Computed values

| Formula | Space group | Method | Result |
|---|---|---|---|
| TlSr2NbO6 | P2_1/c, monoclinic | DFT-r2SCAN | electron effective mass m* 0.46 m_0 |
| Dy2Ni2Sn | Immm, orthorhombic | DFT-r2SCAN | ΔE_f -0.61 eV atom⁻¹ |
| Rh2PtSn | P4/mmm, tetragonal | DFT-r2SCAN | volume per atom 15.5 Å³/atom |
| MoIrSi | Pnma, orthorhombic | r2SCAN, from the Fermi surface | ⟨ħω_p⟩ 1.55 eV |
| Sr(N3)2 | Fddd, orthorhombic | DFT-r2SCAN | m_h* along the heaviest direction 28.01 m_0; energy separation between the highest and second-highest valence bands at the VBM k-point 0.38 eV; min[E_CB2(k) − E_CB1(k)] for k near the CBM 0.55 eV; smallest energy separation to the next band among states near the valence band maximum 0.00 eV |
| CuBe2BS4 | Pna2_1, orthorhombic | DFT-HSE06 | volume per atom 14.3 Å³/atom |
| ordered Cs2Sn0.5Si0.5P2 | C2, monoclinic | r2SCAN+rVV10 | volume per atom 34.2 Å³/atom |
| Hg3O | P-1, triclinic | r2SCAN+rVV10 | integrated solar absorptance A_sol of an optically flat surface 47 %; plasmonic figure of merit −ε′/ε″ at 633 nm 0.01; optical reflectivity at a wavelength of 633 nm 56 %; visible light transmittance of a film 10 nm thick 20 %; difference in %R between polarizations (λ = 633 nm) 30 points; plasma frequency anisotropy ω_p,mid/ω_p,max along the principal axes 0.72 |
| In2ZrSi3O9 | P6_3/m, hexagonal | DFT-HSE06 | total magnetic moment per atom 0.00 μB per atom |
| KLiSO4 | P6_3, hexagonal | DFT-r2SCAN | ΔE_f -2.05 eV atom⁻¹ |
| CaSiN2 | Cc | DFT-r2SCAN | total magnetic moment per atom 0.00 μB per atom |
| CsCoTi2O6 | P-31m, trigonal | r2SCAN+rVV10 | volume per atom 15.4 Å³/atom |